Simulation summary

Formula & Symmetry & Method & Density of states N(E) averaged over approximately EF ± 0.2 eV [states/eV per atom] & G_VRH [GPa] & Isotropic Young's modulus in the Voigt–Reuss–Hill (VRH) scheme [GPa] & C11 [GPa] & C12 [GPa] & C13 [GPa] \\
\hline
CdScAu2Si2 & P-6m2, hexagonal & PBEsol & 0.314 & 52.24 & 136.4 & 214.7 & 104.2 & 75.25 \\